DFT results

Crystal; Case; Theory; Remark; Energy of formation from the perovskites, 0.75 SrTiO₃ + 0.25 BaTiO₃ [meV per formula unit]
perovskite-phase SrTiO₃ with Ba occupying 1 of the Sr sites in 4 formula units; fully relaxed; DFT-PBEsol; "not checked against measurements; a lower form of the perovskite cell exists"; 20.2